| crystal | case | theory | remark | result |
|---|---|---|---|---|
| bare Ta(110) | ordered monolayer of the phosphonic acid C8H19O3P (R-PO(OH)2 → RPO3H* + ½ H2, R = octyl), 3.72 molecules per nm², 2 per cell | optB88-vdW on rev-vdW-DF2 geometries | this kind of calculation missed its lab check; such changes were mostly too negative; noisy by about 0.05 eV | work function shift relative to the uncoated surface -2.48 eV |
| bare (110)-oriented tungsten surface | ordered monolayer of the alkyne C12H5F17 (R-C≡CH → RCC* + ½ H2, R = 1H,1H,2H,2H-perfluorodecyl), 3.54 molecules/nm², 1 per cell | BEEF-vdW on rev-vdW-DF2 geometries | this kind of calculation missed its lab check; such changes were mostly too negative | work function shift relative to the uncoated surface 0.69 eV |
| adsorbate-free α-Al$_2$O$_3$(0001) | ordered monolayer of the phosphonic acid C11H25O4P (R-PO(OH)2 → RPO3H* + H*, R = 11-hydroxyundecyl, H* on a surface anion), 3.41 molecules/nm², 2 per cell | BEEF-vdW on rev-vdW-DF2 geometries | this kind of calculation missed its lab check; such changes were mostly too negative; protons moved, so the layer isn't quite the equation's product; includes a rearrangement of the surface | change in work function after coating, taken as the vacuum-level step with band bending neglected 0.44 eV |
| bare rutile SnO2(110) | ordered monolayer of the thiol C18H38S (R-SH → RS* + H*, R = octadecyl, H* on a surface anion), 4.66 molecules per nm², 2 per cell | r2SCAN+rVV10 on rev-vdW-DF2 geometries | this kind of calculation missed its lab check; sensitive to the slab's thickness; such changes were mostly too negative; the slab's gap closes, so charge may pass between its sides | change in work function after coating, taken as the vacuum-level step with band bending neglected -2.40 eV |
| bare monoclinic WO$_3$(001) substrate | ordered monolayer of the thiol C2H6S (R-SH → RS* + H*, R = ethyl, H* on a surface anion), 1.84 molecules/nm², 1 per cell | r2SCAN+rVV10 on rev-vdW-DF2 geometries | this kind of calculation missed its lab check; such changes were mostly too negative; protons moved, so the layer isn't quite the equation's product | change in work function after coating, taken as the vacuum-level step with band bending neglected -1.33 eV |
| bare Au(111) | ordered monolayer of the carboxylic acid C19H38O2 (R-COOH → RCOO* + ½ H2, R = octadecyl), 5.49 molecules per nm², 2 per cell | r2SCAN+rVV10 on rev-vdW-DF2 geometries | this kind of calculation missed its lab check; such changes were mostly too negative; without the herringbone reconstruction | work function shift relative to the uncoated surface -0.86 eV |
| bare monoclinic HfO$_2$(001) substrate | ordered monolayer of the thiol C12H26S (R-SH → RS* + H*, R = dodecyl, H* on a surface anion), 3.79 molecules/nm², 1 per cell | optB88-vdW on rev-vdW-DF2 geometries | this kind of calculation missed its lab check; such changes were mostly too negative | change in work function after coating, taken as the vacuum-level step with band bending neglected -1.23 eV |
| bare (110)-oriented molybdenum surface | ordered monolayer of the amine C18H39N (R-NH2 → RNH2*, R = octadecyl), 3.58 molecules/nm², 1 per cell | optB88-vdW on rev-vdW-DF2 geometries | this kind of calculation missed its lab check; such changes were mostly too negative; noisy by about 0.05 eV | work function shift relative to the uncoated surface -2.24 eV |
| uncoated Cu$_2$O(111) substrate | ordered monolayer of the phosphonic acid C10H6F17O3P (R-PO(OH)2 → RPO3H* + H*, R = 1H,1H,2H,2H-perfluorodecyl, H* on a surface anion), 3.23 molecules/nm², 1 per cell | BEEF-vdW on rev-vdW-DF2 geometries | this kind of calculation missed its lab check; such changes were mostly too negative; a non-stoichiometric surface may be more stable; includes a rearrangement of the surface | change in work function after coating, taken as the vacuum-level step with band bending neglected 0.42 eV |
| uncoated TiN(100) substrate | ordered monolayer of the carboxylic acid C13H26O2 (R-COOH → RCOO* + ½ H2, R = dodecyl), 4.48 molecules/nm², 2 per cell | BEEF-vdW on rev-vdW-DF2 geometries | this kind of calculation missed its lab check; such changes were mostly too negative | work function shift relative to the uncoated surface 0.23 eV |
| α-quartz SiO2(0001) with 9.7 geminal silanols per nm² | ordered monolayer of the aminosilane C16H21NSi (O-H* + R-SiMe2(NMe2) → O-SiMe2R* + HNMe2, R = biphenyl-4-yl), 2.44 molecules per nm², 2 per cell | BEEF-vdW on rev-vdW-DF2 geometries | this kind of calculation missed its lab check; such changes were mostly too negative; includes a rearrangement of the surface | change in work function after coating, taken as the vacuum-level step with band bending neglected -0.46 eV |
| bare (111)-oriented copper surface | ordered monolayer of the thiol C11H25NS (R-SH → RS* + ½ H2, R = 11-aminoundecyl), 3.64 molecules/nm², 1 per cell | r2SCAN+rVV10 on rev-vdW-DF2 geometries | this kind of calculation missed its lab check; without the metal adatoms that real thiolates bind; such changes were mostly too negative | work function shift relative to the uncoated surface -0.39 eV |
| Si(100)-(2×1):H with one H per dimer Si | ordered monolayer of the alkyne C12H5F17 (Si-H* + R-C≡CH → Si-CH=CHR*, R = 1H,1H,2H,2H-perfluorodecyl), 3.38 molecules/nm², 2 per cell | r2SCAN+rVV10 on rev-vdW-DF2 geometries | this kind of calculation missed its lab check; such changes were mostly too negative | change in work function after coating, taken as the vacuum-level step with band bending neglected 0.80 eV |
| bare (0001)-oriented cobalt surface | ordered monolayer of the sulfonic acid C12H26O3S (R-SO3H → RSO3* + ½ H2, R = dodecyl), 3.17 molecules/nm², 1 per cell | optB88-vdW on rev-vdW-DF2 geometries | this kind of calculation missed its lab check; such changes were mostly too negative; noisy by about 0.05 eV | work function shift relative to the uncoated surface -0.07 eV |
| bare (0001)-oriented ruthenium surface | ordered monolayer of the carboxylic acid C11H5F17O2 (R-COOH → RCOO* + ½ H2, R = 1H,1H,2H,2H-perfluorodecyl), 2.65 molecules/nm², 1 per cell | rev-vdW-DF2 | this kind of calculation missed its lab check; such changes were mostly too negative | work function shift relative to the uncoated surface -0.59 eV |
| bare wurtzite ZnO(10-10) | ordered monolayer of the phosphonic acid C4H11O3P (R-PO(OH)2 → RPO3H* + H*, R = butyl, H* on a surface anion), 2.39 molecules/nm², 2 per cell | rev-vdW-DF2 | this kind of calculation missed its lab check; such changes were mostly too negative; protons moved, so the layer isn't quite the equation's product | change in work function after coating, taken as the vacuum-level step with band bending neglected -0.45 eV |